DFT results

We ran r²SCAN on a neutral I vacancy in K2FeO6I (Fm-3m) (40-atom cell) (remark: not the ground state) and found that its mean outward shift of the defect site's first shell of neighbours is 0.362 Å and its largest shift of a host atom is 0.362 Å.
When a neutral In-on-Ru antisite defect in In₅RuLa (P4/mmm, tetragonal) (28-site supercell) is calculated with r²SCAN, the mean outward shift of the defect site's first shell of neighbours is 0.157 Å and the largest shift of a host atom is 0.158 Å.
We ran r²SCAN on a neutral In-on-Ga antisite defect (next to 1 P and 3 Sb) in Ga₂In₂PSb₃ (P3m1, trigonal) (32-site supercell) and found that its mean outward shift of the defect site's first shell of neighbours is 0.119 Å and its largest shift of a host atom is 0.145 Å.
We ran r²SCAN on a neutral Hf-on-Sc antisite defect in Hf₃Sc₂YN₆ (C2/m, monoclinic) (36-site supercell) and found that its mean outward shift of the defect site's first shell of neighbours is -0.019 Å and its largest shift of a host atom is 0.024 Å.